Computed values

ordered LaAu<sub>3</sub>Sn<sub>0.5</sub>Si<sub>0.5</sub>Al (C2/m)
functional: PBE
mean distance from Si to its 8 nearest neighbours: 2.803 Å
mean distance from Sn to its 8 nearest neighbours: 2.905 Å

ordered PtSi<sub>0.75</sub>Ge<sub>0.25</sub> (Pm)
functional: PBEsol
mean distance from Si to its 8 nearest neighbours: 2.617 Å
mean distance from Ge to its 8 nearest neighbours: 2.655 Å